{"compound": "CrAu2Pd", "space_group": "P4/mmm", "method": "DFT-HSE06", "B0 [GPa]": 135}
{"compound": "Hg₃Sn₂Se₂Te₃", "space_group": "R3m", "method": "DFT-r2SCAN", "E_f [eV per atom]": -0.18}